DFT results

PBEsol predicts that a neutral Ge vacancy in ScNbGe (I4/mmm) (30-atom cell, from the pure elements) has a formation energy E<sub>f</sub> of 3.44 eV.
PBEsol gives a neutral hydrogen interstitial in BeZnTe<sub>2</sub> (P-4m2) (32 atoms per supercell) (remark: doubtful) a theoretical largest energy gap near the Fermi level of 0.481 eV.